Computed values

According to r2SCAN, ZnRhLaGe2 (space group #119) has a bulk resistivity times mean free path along the axis where the product is largest of 19.9 ×10⁻¹⁶ Ω m².
At the r2SCAN+U level, double perovskite MnNiTb2O6 shows an average nickel spin moment with its induced spin polarisation included of 2 μB and an average manganese spin moment with its induced spin polarisation included of 3 μB.
At the r2SCAN level, BaPdP2O8 (space group #12) shows an elastic tensor component C44 of 37.2 GPa, an elastic tensor component C55 of 37.6 GPa, an elastic tensor component C66 of 42.5 GPa, an elastic tensor component C15 of -14.2 GPa, an elastic tensor component C25 of -14.3 GPa and an elastic tensor component C35 of -20.0 GPa.
According to r2SCAN, Ga3IrCo2Zr3 (space group #189) has a NN Ir–Ga separation of 2.57 Å, a NN Co–Ga separation of 2.58 Å and a NN Zr–Co separation of 2.73 Å.
According to r2SCAN, NbSb3(PO4)6 (space group R3) has an elastic tensor component C15 of -6.6 GPa.
According to r2SCAN, V2CrPt9 (space group P4/mmm) has an elastic tensor component C11 of 364 GPa, an elastic tensor component C12 of 195 GPa, an elastic tensor component C13 of 193 GPa, an elastic tensor component C33 of 360 GPa, an elastic tensor component C44 of 129 GPa and an elastic tensor component C66 of 137 GPa.
According to r2SCAN+U, MnRhGeO6 (space group P42nm) has a NN Ge–O separation of 1.88 Å, a NN Mn–O separation of 1.89 Å and a NN Rh–O separation of 1.95 Å.
At the r2SCAN level, BaCdScF7 (space group Cmcm) shows an energy offset between the first and second valence bands of 0.00 eV.
According to r2SCAN+U, Pu3FeBa4O12 (space group #2) has a net magnetic moment μ of 0.4 Bohr magnetons per atom.
According to r2SCAN, CoFeCaAs2 (space group #119) has a number of 3d electrons per iron atom in filled states of 6.8, an occupied Fe 3d band center relative to the Fermi level of -2.77 eV, a number of 3d electrons per cobalt atom in filled states of 7.9, an occupied Co 3d band center relative to the Fermi level of -2.40 eV, a number of 4s electrons per arsenic atom in filled states of 1.7 and an occupied As 4s band center relative to the Fermi level of -12.00 eV.
At the r2SCAN level, Ga2Ca3 (space group #127) shows a Vzz(Ga) of 7.69 ×10²¹ V/m², a Ga quadrupolar asymmetry parameter ηQ of 0.31, a magnitude of CQ(Ga) of 31.8 MHz and a position of the highest-frequency peak in the gallium NQR spectrum of 16.2 MHz.
According to r2SCAN shifted to the HSE06 gap, K2HfB2O6 (space group #166) has an ordinary refractive index at 589 nm of 1.74 and a refractive index nc at 589 nm of 1.67.